compound, case, theory, remark, result
α-cristobalite SiO2(101) with 4.9 single silanols per nm², "reaction O-SiHCl2* + H2 → O-SiH2Cl* + HCl (co-reactant's ligand exchange; following O-H* + SiHCl3 → O-SiHCl2* + HCl; the grafted Si is bonded to one O of the surface), 1.63 nm² cell", transition-state theory on rev-vdW-DF2//r²SCAN+rVV10, r2SCAN+rVV10 missed its lab check on barriers, "log10 reaction rate (s⁻¹ per free site, from the gas, 1 Torr, 100 °C) -23.2; log10 reaction rate (s⁻¹ per free site, from the gas, 1 Torr, 200 °C) -17.4; log10 reaction rate (s⁻¹ per free site, from the gas, 1 Torr, 300 °C) -13.7; log10 reaction rate (s⁻¹ per free site, from the gas, 1 Torr, 400 °C) -11.0"
"Si(100)-(2×1), with one OH and one H on each dimer, and every OH on the same side of the row", "reaction O-H* + Si2Cl6 → O-Si(SiCl3)Cl2* + HCl (first ligand exchange; SiCl3 = trichlorosilyl), 1.18 nm² cell", transition-state theory on rev-vdW-DF2//r²SCAN+rVV10, r2SCAN+rVV10 missed its lab check on barriers; a higher saddle may lie on the way; a lower path may exist, "log10 reaction rate (s⁻¹ per free site, from the gas, 1 Torr, 100 °C) 0.6; log10 reaction rate (s⁻¹ per free site, from the gas, 1 Torr, 200 °C) 0.3; log10 reaction rate (s⁻¹ per free site, from the gas, 1 Torr, 300 °C) 0.1; log10 reaction rate (s⁻¹ per free site, from the gas, 1 Torr, 400 °C) 0.0; decadic logarithm of the unimolecular rate constant (s⁻¹) for reaction of the adsorbed complex at 100 °C 6.2; decadic logarithm of the unimolecular rate constant (s⁻¹) for reaction of the adsorbed complex at 200 °C 7.4"
Ge(100)(2×1) with two H atoms per dimer (one on each Ge), "etch step (*Ge)2GeI2 + HI(g) → (*Ge)GeI3 + *GeH (HI breaking the Ge-Ge back bond; once the site has reacted with 1 HI), 1.28 nm² cell", transition-state theory on HSE06-D3(BJ)//r²SCAN+rVV10, r2SCAN+rVV10 missed its lab check on barriers; a lower path may exist, "log10 reaction rate (s⁻¹ per free site, from gas, 1 Torr, 25 °C) -12.9; log10 reaction rate (s⁻¹ per free site, from gas, 1 Torr, 250 °C) -6.1; log10 reaction rate (s⁻¹ per free site, from gas, 1 Torr, 600 °C) -2.4; decadic logarithm of the barrier-crossing rate constant in s⁻¹ from the adsorbed state at 25 °C -9.0; decadic logarithm of the barrier-crossing rate constant in s⁻¹ from the adsorbed state at 250 °C 0.1; decadic logarithm of the barrier-crossing rate constant in s⁻¹ from the adsorbed state at 600 °C 5.0"